Calculated properties

- adsorbate-free Ru(0001) surface, ordered monolayer of the sulfonic acid C12H26O3S (R-SO3H → RSO3* + ½ H2, R = dodecyl), Γ = 4.54 molecules nm⁻², 2/cell: optB88-vdW on rev-vdW-DF2 geometries (remark: not checked against measurements) reaction energy per molecule relative to the uncoated surface and gas-phase molecules (negative = favorable) -3.23 eV
- zincblende BN, substitutional Na on the B site, 1 × 10^20 defects per cm^3, each with charge +1 and 3 unpaired electrons, no phonon scattering by free carriers: HSE06 (partly with r²SCAN force constants) + T-matrix and Boltzmann transport (remark: the same calculation in r2SCAN missed its lab check on dopants that give free carriers; the defect's scattering is probably a little low; leaves out scattering by the defect's spin or reorientation; from a small supercell, whose images affect the defect strongly) κ$_{lat}$ at 300 K with boundary scattering (L = 20 nm) 56.4 W/mK, κ$_{lat}$ at 300 K with boundary scattering (L = 100 nm) 137 W/mK, κ$_{lat}$ at 300 K with boundary scattering (L = 1000 nm) 239 W/mK
- Si (001) (2×1 phase, H-capped elsewhere), band of the Ge-C stretch of CH3 bonded to Ge (one mode per cell) at the reacting site after the step SiH3CH3(g) → SiH3* + CH3* (at neighbouring atoms of two dimers in one row (bare Ge and bare Ge)), in-plane cell area of 2.4 nm²: r²SCAN+rVV10 (remark: not checked against measurements; this method's intensities are noisy on Si and Ge, and weak ones by twofold or more; the product may have lower forms) IR band intensity per simulation cell (electric field along the surface normal) 1.5 km/mol
- Ti(0001) with a terrace Cl density of 3.4 per nm², etch step *TiCl + *Cl → TiCl2(g) (the Ti is an adatom, and takes Cl from the terrace), surface area of 1.19 nm² per cell: transition-state theory on RPBE//r²SCAN+rVV10 (remark: not checked against measurements; its electronic state is in doubt; r2SCAN+rVV10's magnetism here may be an artefact; the products lie above the transition state) log10 of the rate constant for crossing the barrier (in s⁻¹) at 25 °C 10.2, log10 of the rate constant for crossing the barrier (in s⁻¹) at 250 °C 11.2, log10 of the rate constant for crossing the barrier (in s⁻¹) at 600 °C 11.7
- adsorbed N atom on NH-precovered Ir(111), NH precoverage 5.8 × 10¹⁴ cm⁻², in-plane cell area 1.03 nm²: rev-vdW-DF2 d$_{min}$(N–Ir), adsorbate N to surface Ir 1.95 Å
- amorphous indium-gallium oxide (2:1 In:Ga), Ga atom (neighbours O at 1.77, 1.83, 1.87 and 1.91 Å; nearest metal In at 2.65 Å; 2.71 Å from the defect) at an O vacancy (charge +2; the missing O was bonded to 2 In and 2 Ga; nearest metals Ga at 2.2 Å, In at 2.6 Å, In at 2.7 Å, Ga at 2.7 Å and Ga at 3.4 Å): DFT-r2SCAN (remark: such values missed their lab check; a learned potential made the glass) ⁷¹Ga C_Q -26.6 MHz, η$_Q$ 0.47
- loss of one H atom from adsorbed CHCHCHCCHC to the Rh(111) surface, leaving CCHCHCCHC* and H*: r²SCAN+rVV10//rev-vdW-DF2 (remark: the same calculation in rev-vdW-DF2 missed its lab check; the slab's lower magnetic state isn't used) activation energy from the adsorbed reactant 0.31 eV
- 4H-SiC (P6$_3$mc), interstitial N, 4H polytype, charge +2, spin 1/2, about Cs symmetry, nucleus: Si with 4 C at 1.84 to 1.90 Å, 2.67 Å from the atom with the most spin: PBEsol on HSE06 geometries (remark: the isotropic part lacks core polarization) isotropic ²⁹Si hyperfine parameter A$_{iso}$ -42.6 MHz, anisotropic ²⁹Si hyperfine constant b (A∥ = a + 2b) -12.6 MHz